First-principles data

Q: What does RPBE give for grain-boundary diffusion of P in the fcc Rh Σ5 (001) twist boundary (remark: the same calculation in r2SCAN missed its lab check)?
A: The sum of migration energy along [310] and any defect formation energy is 1.04 eV, the activation energy difference relative to bulk diffusion, along the easiest direction is -0.86 eV and the E_a,gb(min) − E_a,bulk + ΔE_seg is -2.15 eV.

Task: estimate the DFT-PBEsol result for C diffusion along the Σ3 (112)[1-10] symmetric tilt grain boundary in fcc Ir (remark: the same calculation in r2SCAN missed its lab check).
Answer: sum of migration energy along [1-10] and any defect formation energy 0.49 eV, sum of migration energy along [11-1] and any defect formation energy 2.04 eV, activation energy difference relative to bulk diffusion, along the easiest direction -1.24 eV and E_a,gb(min) − E_a,bulk + ΔE_seg -2.36 eV